{"formula": "monoclinic HfO2", "sg": "P2_1/c", "case": "F_i-H_i pair, net spin moment: 1 μB for charge +1, 0 μB for charge 0", "xc": "r²SCAN", "remark": "such barriers missed their lab check, and real ones can be far lower", "height of the crossing point above the initial-state minimum in the configuration coordinate diagram, electron capture at q = +1 [eV]": 1.10}